DFT results

cadmoselite (cadmium selenide) was studied in PW91, where its computed VBM–CBM gap equals 0.63 eV. When CdSe (P63mc) is measured, the band gap is 1.74 eV (α, 298 K).
Within MACE-MPA-0 (machine-learned potential), In2GaAlO4 (space group P-6m2) is found to have a formation energy of -1.86 eV atom⁻¹.